5-atom Sn cluster on Ru(0001) covered by a full monolayer of H in fcc hollow sites, lowest total energy among the structures sampled, no cluster-surface reaction by r2SCAN+rVV10 (remark: this method missed its lab check) → average energy per atom needed to remove all atoms of the cluster from the surface to vacuum as free atoms 3.62 eV, binding energy relative to separate adsorbed clusters of 3 and 2 atoms (positive if bound) -0.08 eV
cluster of 3 Nb atoms on the bare ZrN(100) surface, lowest total energy among the structures sampled, no cluster-surface reaction by GGA-PBEsol (remark: the same calculation in r2SCAN+rVV10 missed its lab check; the program warned about an electronic state) → average energy per atom needed to remove all atoms of the cluster from the surface to vacuum as free atoms 5.79 eV